At the DFT (r2SCAN) level, an interstitial P atom in ordered In$_{0.125}$Al$_{0.875}$N in No. 8 (an ordered alloy) (remark: the spin is unsure; a lower state may be missing; the guest may have taken a host atom's site) shows an unpaired electron count at charge +5 of 0.0. At the r2SCAN+rVV10 level, Cr on the In site in ordered In$_{0.75}$Al$_{0.25}$As in No. 215 (an ordered alloy) shows an unpaired electron count at charge +1 of 2, an unpaired electron count at charge 0 of 3, an unpaired electron count at charge -1 of 4, a Cr site-projected magnetic moment inside the PAW augmentation sphere, defect charge +1 of 2.60 Bohr magnetons, a Cr site-projected magnetic moment inside the PAW augmentation sphere, defect charge 0 of 2.96 Bohr magnetons and a Cr site-projected magnetic moment inside the PAW augmentation sphere, defect charge -1 of 3.31 Bohr magnetons. According to DFT (r2SCAN), Se on a lattice site in diamond cubic elemental silicon in No. 227 has an unpaired electron count at charge +2 of 0.0, an unpaired electron count at charge +1 of 1, an unpaired electron count at charge 0 of 0.0 and a Se site-projected magnetic moment inside the PAW augmentation sphere, defect charge +1 of 0.05 Bohr magnetons. According to DFT (r2SCAN), an interstitial As atom in diamond-cubic germanium (remark: the spin is unsure; a lower state may be missing) has an unpaired electron count at charge +1 of 0.0, an unpaired electron count at charge 0 of 1, an unpaired electron count at charge -1 of 0.0 and an As site-projected magnetic moment inside the PAW augmentation sphere, defect charge 0 of 0.21 Bohr magnetons. According to DFT (r2SCAN), P on the Al site in CuAu-ordered Ga$_{0.5}$Al$_{0.5}$As in No. 115 (an ordered alloy) has an unpaired electron count at charge +2 of 0.0, an unpaired electron count at charge +1 of 1, an unpaired electron count at charge 0 of 0.0, an unpaired electron count at charge -1 of 1, a P site-projected magnetic moment inside the PAW augmentation sphere, defect charge +1 of 0.11 Bohr magnetons and a P site-projected magnetic moment inside the PAW augmentation sphere, defect charge -1 of 0.18 Bohr magnetons. According to DFT (r2SCAN), S on the O site in bixbyite dysprosium sesquioxide (remark: 4f moments left out) has an unpaired electron count at charge +6 of 0.0, an unpaired electron count at charge +4 of 0.0, an unpaired electron count at charge +2 of 0.0, an unpaired electron count at charge 0 of 0.0, an unpaired electron count at charge -1 of 1 and a S site-projected magnetic moment inside the PAW augmentation sphere, defect charge -1 of 0.01 Bohr magnetons. According to r2SCAN+rVV10, Ni on the Zn site in sphalerite zinc telluride has an unpaired electron count at charge 0 of 2, an unpaired electron count at charge -1 of 1, an unpaired electron count at charge -2 of 0.0, a Ni site-projected magnetic moment inside the PAW augmentation sphere, defect charge 0 of 1.27 Bohr magnetons and a Ni site-projected magnetic moment inside the PAW augmentation sphere, defect charge -1 of 0.83 Bohr magnetons. At the DFT (r2SCAN) level, Mg on the Si site in β-carborundum shows an unpaired electron count at charge -1 of 1 and an unpaired electron count at charge -2 of 0.0. According to DFT (r2SCAN), In on the Si site in silicon carbodiimide nitride in No. 41 has an unpaired electron count at charge 0 of 1, an unpaired electron count at charge -1 of 0.0 and an unpaired electron count at charge -3 of 0.0. According to DFT (r2SCAN), Ru on Ti's site in anatase TiO2 in I41/amd (remark: the spin is unsure) has an unpaired electron count at charge +4 of 0.0, an unpaired electron count at charge +3 of 1, an unpaired electron count at charge +2 of 2, an unpaired electron count at charge +1 of 3, an unpaired electron count at charge 0 of 2 and an unpaired electron count at charge -1 of 1. At the DFT (r2SCAN) level, Ti on the Si site in β-trisilicon tetranitride (remark: the spin is unsure) shows an unpaired electron count at charge 0 of 0.0, an unpaired electron count at charge -1 of 1 and a Ti site-projected magnetic moment inside the PAW augmentation sphere, defect charge -1 of 0.79 Bohr magnetons. At the DFT (r2SCAN) level, Au on the Al site in zincblende aluminium arsenide in No. 216 (remark: the spin is unsure) shows an unpaired electron count at charge -1 of 1, an unpaired electron count at charge -2 of 0.0 and an Au site-projected magnetic moment inside the PAW augmentation sphere, defect charge -1 of 0.17 Bohr magnetons. According to DFT (r2SCAN), interstitial Cr in zinc-blende GeSi in F-43m (remark: a lower state may be missing) has an unpaired electron count at charge +1 of 5, an unpaired electron count at charge 0 of 4, a Cr site-projected magnetic moment inside the PAW augmentation sphere, defect charge +1 of 3.44 Bohr magnetons and a Cr site-projected magnetic moment inside the PAW augmentation sphere, defect charge 0 of 3.11 Bohr magnetons. At the DFT (r2SCAN) level, Y on the Si site in ordered Ge$_{0.25}$Si$_{0.75}$ in No. 115 (an ordered alloy, on the 2g site with 2 Si + 2 Ge neighbours at a mean 2.38 Å) shows an unpaired electron count at charge +1 of 0.0, an unpaired electron count at charge 0 of 1, an unpaired electron count at charge -1 of 0.0 and an Y site-projected magnetic moment inside the PAW augmentation sphere, defect charge 0 of 0.06 Bohr magnetons. At the DFT (r2SCAN) level, an interstitial Fe atom in wurtzite zinc monoxide (remark: a lower state may be missing) shows an unpaired electron count at charge +3 of 5, an unpaired electron count at charge +2 of 4, an unpaired electron count at charge +1 of 3, a Fe site-projected magnetic moment inside the PAW augmentation sphere, defect charge +3 of 3.94 Bohr magnetons, a Fe site-projected magnetic moment inside the PAW augmentation sphere, defect charge +2 of 3.49 Bohr magnetons and a Fe site-projected magnetic moment inside the PAW augmentation sphere, defect charge +1 of 2.98 Bohr magnetons. According to DFT (r2SCAN), Cl on the P site in cubic aluminum monophosphide has an unpaired electron count at charge +2 of 0.0, an unpaired electron count at charge +1 of 1, an unpaired electron count at charge 0 of 0.0 and a Cl site-projected magnetic moment inside the PAW augmentation sphere, defect charge +1 of 0.02 Bohr magnetons.